r²SCAN+rVV10 predicts that a lone Ti adatom at a square-microfaceted A step on Pt(111) (remark: this method missed its lab check on barriers; the program warned about an electronic state; the slab's magnetism may be an artefact) has a barrier for descending the step by a hop, from its upper edge of 0.861 eV, a Ehrlich-Schwoebel barrier by a hop (descent saddle less terrace saddle) of 0.715 eV and a barrier for descending the step by exchange, from its upper edge of 0.113 eV.